Calculated properties

- zinc-blende ZnS (space group F-43m), -3.6% biaxial strain in the (001) plane: PET-OMat-S (machine-learned potential) wavenumber of the lowest-lying optical phonon at the Brillouin zone centre (negative if imaginary) 271.4 cm^-1
- InGaNSb (space group Pmm2, No. 25): PET-OMAD-S (machine-learned potential) wavenumber of the lowest-lying optical phonon at the Brillouin zone centre (negative if imaginary) 62.34 cm^-1